When MgCN2 in I-42d is calculated with r²SCAN, the formation energy from the elements is -0.67 eV per atom. As measured, MgCN2 (R-3m) has a formation enthalpy of -252.3 kJ/mol. When Sc₂Te in P4/nmm is calculated with r²SCAN+rVV10, the formation energy from the elements is -0.91 eV per atom. We ran r²SCAN+rVV10 on AgCd₂GaSe₄ in I4̄2m and found that its formation energy from the elements is -0.62 eV per atom. We ran r²SCAN on NiZr24W7N48 in Cm and found that its formation energy from the elements is -1.34 eV per atom. When Mg₂Cd₂Te₃Se in P4̄m2 is calculated with r²SCAN+rVV10, the formation energy from the elements is -0.86 eV per atom. We ran r²SCAN on Ho₈IrCu₈Pb₇ in Fmm2 (spin-unpolarized) and found that its formation energy from the elements is -0.46 eV per atom. When 3R-silver gallate is calculated with HSE, the formation energy from the elements is -1.28 eV per atom. We ran r²SCAN+rVV10 on Y₆GaS₅ in C2/m and found that its formation energy from the elements is -2.08 eV per atom. When orthorhombic CZSiS is calculated with HSE06+D3, the formation energy from the elements is -0.69 eV per atom. When Y₃Pt₂Ge₃ in Cmcm is calculated with r²SCAN, the formation energy from the elements is -1.18 eV per atom. When NiSe in R-3m is calculated with r²SCAN+rVV10, the formation energy from the elements is -0.22 eV per atom. Measurements on NiSe (phase not stated) find a formation enthalpy of -14.1 kcal/mol (298 K). We ran r²SCAN+rVV10 on LaCrSb3 in Pbcm and found that its formation energy from the elements is -0.66 eV per atom. When Cu2ZnSiTeS3 in Cm is calculated with r²SCAN, the formation energy from the elements is -0.52 eV per atom. We ran r²SCAN+U on Ni₈Rh₁₅ZrO₃₂ in P1 and found that its formation energy from the elements is -1.13 eV per atom. We ran r²SCAN on orthorhombic perovskite calcium zirconium sulfide and found that its formation energy from the elements is -2.04 eV per atom. When Ba₂NiUO₆ in Fm3̄m is calculated with r²SCAN+U, the formation energy from the elements is -3.03 eV per atom.